First-principles data

* Zn4SiN4 in Pbca: r2SCAN meta-GGA volume 12 Å^3/atom
* NiCo2SnO6 in Pc: r2SCAN+U+rVV10 volume 9 Å^3/atom
* SnGeO3 in R-3: r2SCAN+rVV10 volume 15 Å^3/atom
* Li2GaGe in P-3m1: DFT (PBEsol) volume 16 Å^3/atom
* Bi2NiO5 in Pna2_1: r2SCAN+U+rVV10 volume 12 Å^3/atom
* LaB2 in P6/mmm: r2SCAN meta-GGA volume 14 Å^3/atom
* CaZn2CoTe4 in P3m1: r2SCAN meta-GGA volume 27 Å^3/atom
* MgGe2Bi2 in I41/amd: r2SCAN+rVV10 volume 32 Å^3/atom
* KCaBi in P4/nmm: r2SCAN+rVV10 volume 40 Å^3/atom
* GeNbO in P2_1/c: r2SCAN meta-GGA volume 14 Å^3/atom
* AuScTe3 in Pnma: r2SCAN+rVV10 volume 30 Å^3/atom
* Ni3In2Bi5 in C2/m: r2SCAN meta-GGA volume 25 Å^3/atom